- polar orthorhombic HfO2 with Sn substituting for 18.8% of the cations, stress-free, one Hf26Sn6O64 SQS, monodomain, 1 = long axis, 3 = polarization direction with fluorite as the nonpolar reference: PBEsol (remark: not checked against measurements) substrate-clamped piezoelectric response d33,f along c -6.38 pm/V
- alpha-quartz O2Si in No. 154, C dopant on a Si site complexed with a Sn dopant on a Si site, charge +1, spin 1/2, about C1 symmetry, nucleus: Si with 4 O at 1.61 to 1.62 Å, 4.16 Å from the atom with the most spin: HSE06 local spin population from Voronoi analysis 0.001 electrons